Calculated properties

With HSE06, we obtain for uranium-site plutonium in K4BaU3O12 (Im-3m, #229) (substituted fraction x = 1/6) a computed gap between the highest occupied and lowest unoccupied levels of 2.795 eV, a net spin magnetisation per cell of 2 μ_B and a largest local magnetic moment (spin contribution) of 2.414 μ_B.
With PBEsol, we obtain for a neutral interstitial hydrogen atom in CaBi2O6 (P42/mnm, #136) (36-atom supercell) a computed gap between the highest occupied and lowest unoccupied levels of 0.000 eV.
Calculations on Mn3PtS8 (R-3m, #166) with rVV10 yield a computed gap between the highest occupied and lowest unoccupied levels of 0.032 eV.
With LDA, we obtain for aluminum-site tin (site 1 of 2) in In2GaAl3Sb6 (Pmm2, #25) (substituted fraction x = 1/6) a computed gap between the highest occupied and lowest unoccupied levels of 0.000 eV.
With HSE06+D3(BJ), we obtain for Cl substituting for Se in skippenite (Bi2Se2Te) (R-3m) (1 in 14) a computed gap between the highest occupied and lowest unoccupied levels of 0.000 eV.
With HSE06, we obtain for tungsten-site iron in hexagonal WSi2 (P6222, #180) (substituted fraction x = 1/9) a computed gap between the highest occupied and lowest unoccupied levels of 0.000 eV, a net spin magnetisation per cell of 2 μ_B and a largest local magnetic moment (spin contribution) of 2.548 μ_B.
With HSE06, we obtain for a neutral Ga vacancy (site 1 of 2) in In3Ga2As2Sb3 (Imm2) (30-atom cell) a computed gap between the highest occupied and lowest unoccupied levels of 0.000 eV.
With HSE06, we obtain for yttrium-site zirconium in YWB4 (Pbam, #55) (substituted fraction x = 1/8) a computed gap between the highest occupied and lowest unoccupied levels of 0.000 eV.